Calculated properties

monoclinic Hg2GeSe4 in Pc was studied in r2SCAN+rVV10, where its density equals 7.08 g/cm³, its energy above competing phases equals -13 meV/atom and its cohesive energy equals 2.62 eV/atom. Measurements on Hg2GeSe4 (low-temperature tetragonal, I-4) find a density of 7.223 g/cm³ (298 K, calculated from lattice parameters, X-ray).